DFT results

MnCu4Sn (F-43m) by r2SCAN → ρ$_{calc}$ 8.56 g cm⁻³, decomposition energy (negative if stable) 5 meV/atom, crystal binding energy relative to isolated atoms 3.72 eV per atom, N(E$_{F}$) 0.15 per eV per atom
AgCu$_{2}$O$_{4}$ (C2/m) by r2SCAN → ρ$_{calc}$ 6.53 g cm⁻³, crystal binding energy relative to isolated atoms 3.47 eV per atom, N(E$_{F}$) 0.357 per eV per atom
Mg$_{3}$Co$_{8}$Ni$_{12}$B$_{6}$ (Fm-3m) by r2SCAN → ρ$_{calc}$ 7.54 g cm⁻³, decomposition energy (negative if stable) 97 meV/atom, crystal binding energy relative to isolated atoms 4.83 eV per atom, N(E$_{F}$) 0.73 per eV per atom
SrV$_{11}$As$_{8}$O$_{35}$ (P4) by r2SCAN+U → ρ$_{calc}$ 3.97 g cm⁻³, decomposition energy (negative if stable) 41 meV/atom